Simulation summary

| compound | symmetry | system | method | volume per atom [Å³ per atom] |
|---|---|---|---|---|
| RuCuCo2Al4 | I4/mmm | - | DFT-PBEsol | 12.1 |
| Ca2Co2SiN | Immm | -0.5% biaxial strain in the (010) plane | DFT-r2SCAN | 16.3 |
| C14H10B2Cl4O4 | P-1 | - | r2SCAN+D3(BJ) | 11.9 |
| Rb3SbSeTe3 | R3m | - | DFT-PBEsol | 39.8 |
| VSi2C3 | P3m1 | external pressure of 6 GPa | DFT-r2SCAN | 10.4 |
| SrCaFeGeO6 | F-43m | - | DFT-PBEsol | 10.8 |
| MoRh6Sn | P4/mmm | -2% biaxial strain in the (001) plane | DFT-PBEsol | 14.1 |
| FeCoSe | P-3m1 | - | r2SCAN+D3(BJ) | 16.1 |